Sc$_4$Te$_4$Se [C2/m, no. 12], (110) facet, d$_{slab}$ = 11.3 Å | GGA-PBEsol | calculated band gap 0.00 eV
V$_2$Al$_3$ [P4$_1$32, no. 213] | r²SCAN | lattice constant a 6.674 Å | density 4.085 g/cm³ | mean distance to the nearest neighbour 2.643 Å | shortest distance between two atoms 2.544 Å